DFT results

When tetragonal HfO2 (+4.5% shear strain between [001] and [100]) is calculated with PBEsol (remark: doubtful), the lowest optical phonon at the zone centre (negative if imaginary) is 101.3 cm⁻¹.

We ran SevenNet-0 (machine-learned potential) on GaVLi2O4 (P2/m) and found that its lowest optical phonon at the zone centre (negative if imaginary) is 123.2 cm⁻¹.

We ran PET-OMat-S (machine-learned potential) on galena (PbS) (Fm-3m) (-1.5% uniaxial strain along [001]) and found that its lowest optical phonon at the zone centre (negative if imaginary) is 39.34 cm⁻¹.

We ran MACE-MPA-0+D3(BJ) (machine-learned potential) on B4 ZnO and found that its lowest optical phonon at the zone centre (negative if imaginary) is 91.21 cm⁻¹.

We ran MACE-MPA-0 (machine-learned potential) on Ti3Co3Cu2Al4 (C222) and found that its lowest optical phonon at the zone centre (negative if imaginary) is -45.52 cm⁻¹.

We ran SevenNet-l3i5 (machine-learned potential) on NbScMg2O6 (P4/mmm) and found that its lowest optical phonon at the zone centre (negative if imaginary) is -246.4 cm⁻¹.

We ran r2SCAN on ThRb2F6 (P-62m) and found that its lowest optical phonon at the zone centre (negative if imaginary) is 52.80 cm⁻¹, its mean electronic relative permittivity is 2.289, its long-wavelength refractive index (mean over directions) is 1.513 and its birefringence (extraordinary less ordinary index) is 0.030.

We ran rigid-ion Morse (force field) on Ti2Sn3O10 (P42/mnm) and found that its lowest optical phonon at the zone centre (negative if imaginary) is 91.20 cm⁻¹.

We ran PET-OMat-S (machine-learned potential) on KVSe2 (R3m) and found that its lowest optical phonon at the zone centre (negative if imaginary) is 99.62 cm⁻¹.

We ran PBE on LiNiGa2 (Fm-3m) (on the lattice of LiPtGa2) and found that its lowest optical phonon at the zone centre (negative if imaginary) is 102.6 cm⁻¹.

When NiPtGeSi (Pmn21) is calculated with MACE-MPA-0 (machine-learned potential), the lowest optical phonon at the zone centre (negative if imaginary) is 62.94 cm⁻¹.

When hcp Mg (P63/mmc) (+0.75% uniaxial strain along [11-20]) is calculated with LDA, the lowest optical phonon at the zone centre (negative if imaginary) is 133.3 cm⁻¹.

We ran MACE-MPA-0 (machine-learned potential) on SiAs2O7 (P63/m) and found that its lowest optical phonon at the zone centre (negative if imaginary) is -29.97 cm⁻¹.

When CoZrP (F-43m) is calculated with PBE, the lowest optical phonon at the zone centre (negative if imaginary) is 254.6 cm⁻¹, the mean electronic relative permittivity is 17.71, the long-wavelength refractive index (mean over directions) is 4.208 and the birefringence (extraordinary less ordinary index) is 0.000.

We ran r2SCAN on CuAu-ordered Ga2AsSb (P-4m2) and found that its lowest optical phonon at the zone centre (negative if imaginary) is 60.76 cm⁻¹.

When Al3PAs2 (I-4m2) is calculated with GFN1-xTB (tight binding), the lowest optical phonon at the zone centre (negative if imaginary) is 62.64 cm⁻¹.